Computed values

rock-salt ZnO (space group Fm-3m) / MACE-MPA-0 (machine-learned potential) / Hill-averaged shear modulus GH: 67.04 GPa / aggregate Young's modulus Y (VRH): 179.2 GPa / c11: 241.7 GPa / c12: 153.1 GPa / c44: 88.49 GPa / isotropic Poisson ratio (VRH): 0.337 [expt.: ZnO (P63mc): Young's modulus 120 GPa (303 K); ZnO (hexagonal, P63mc): shear modulus 45 GPa (polycrystal, 293 K); ZnO (wurtzite, P63mc): Poisson's ratio 0.35 (single crystal, average computed from measured stiffnesses)]
ordered Ge0.75Si0.25O2 (space group #10) / r2SCAN / bulk elastic modulus: 266 GPa
TaWSe4 (space group #8), free-standing 2D crystal, 1L / r²SCAN+rVV10 (remark: doubtful: it includes the strain energy of another functional's geometry) / heat of formation: -0.67 eV atom⁻¹
Pt10AuAlAs2 (space group #47) / PET-MAD-S 1.6 (machine-learned potential) / heat of formation: -0.33 eV atom⁻¹
4H-silicon carbide (space group #186), P_C center (site 2 of 2), on 1 of 16 sublattice sites / vdW-DF-C09 / calculated largest gap near EF: 0.923 eV / calculated E_gap (HOMO-LUMO): 0.000 eV [expt.: undoped SiC (4H, P63mc): band gap 3.26 eV (indirect)]
ordered Sc0.25In0.5Al0.25N (space group #111), Hg_Al center, on 1 of 4 sublattice sites / r2SCAN / total spin moment ms of the cell: 1 μB / maximum local spin moment: 0.142 μB
La2CuSi3 (space group P-6m2), Ba substituting for La, 1 in 8 / PBE / density of states N(E) averaged over approximately EF ± 0.4 eV: 0.544 states/eV per atom
GeBiSbTe4 (space group #160), free-standing 2D crystal, 1L / HSEsol / calculated Eg: 1.19 eV [expt.: bulk GeBiSbTe4 (trigonal, R-3m): band gap 0.2 eV]
ordered Hf0.5Zr0.5O2 (space group #4), (100) facet, thickness t = 15.3 Å / HSE06@PBE / calculated direct gap Eg,dir: 5.368 eV
α-nickel(II) sulfide, (11-20) facet, thickness t = 6.8 Å / LDA / surface energy: 0.86 J/m²
HfZr3O8 (space group Pmm2), Sb substituting for Zr (site 1 of 2), 1 in 6 / AM05 / total spin moment ms of the cell: 0.958 μB / maximum local spin moment: 0.136 μB
zinc iodide (ZnI2) (space group #137), free-standing 2D crystal, 1L / HSE06@PBE / calculated Eg: 3.80 eV [expt.: bulk ZnI2 (I41/acd): band gap 4.75 eV]
In3GaTeSe3 (space group P3m1) / r²SCAN+rVV10 (remark: doubtful: it includes the strain energy of another functional's geometry) / heat of formation: -0.56 eV atom⁻¹
Rb2CaH4, slab model of the (001) surface, around 15 angstroms thick, outermost hydrogen swapped out for fluorine / HSE06 / CBM depth below vacuum: 0.71 eV
ordered In0.8Ga0.2As0.4Sb0.6 (space group #8), Pb_In center (site 3 of 4), on 1 of 12 sublattice sites / PET-MAD-S 1.6+D3(BJ) (machine-learned potential) / substitution energy: 0.91 eV
ordered Sc0.25In0.75N (space group #221) / r2SCAN / mean atomic volume: 12.4 A^3/atom
Heusler ScCu2In (space group Fm-3m), (110) surface, 6.8 Å film / PBE / density of states N(E) averaged over approximately EF ± 0.2 eV: 0.679 states/eV per atom
YRu2Si2 (space group #139), (100) facet, thickness t = 8.3 Å / PBEsol / density of states N(E) averaged over approximately EF ± 0.2 eV: 0.748 states/eV per atom
Co3NiSi8 (space group #139), Ni_i⁰ center, vs. pure elements, 24 atoms/cell / AM05 (remark: doubtful: it includes the strain energy of another functional's geometry) / E_form: -0.40 eV
Ni3Sn4 (space group C2/m), (001) surface, 9.9 Å film / LDA / density of states N(E) averaged over approximately EF ± 0.2 eV: 0.549 states/eV per atom
SbVSe4 (space group #74), (110) facet, thickness t = 5.2 Å / PBEsol / vacuum work function: 4.79 eV
ordered MoSSe0.5Te0.5 (space group #6), free-standing 2D crystal, 1L / PBE+D3(BJ) / average nearest-neighbor distance ⟨dNN⟩: 2.480 angstrom / vertical distance between the top and bottom atoms: 3.457 angstrom / a: 3.271 angstrom / b: 5.649 angstrom
InGaO3 (space group #155), W_In center, on 1 of 8 sublattice sites / PBEsol / a: 5.294 angstrom / lattice parameter c: 13.90 angstrom / average bond length at the dopant site (6 nearest neighbors): 2.065 angstrom / relative change in volume per atom: 0.325 %
GaAl2Sb3 (space group P3m1), (11-20) surface, 6.5 Å film / r2SCAN / average nearest-neighbor distance ⟨dNN⟩: 2.659 angstrom / height difference between the highest and lowest nuclei in the film: 4.883 angstrom / shortest interatomic distance d_min: 2.640 angstrom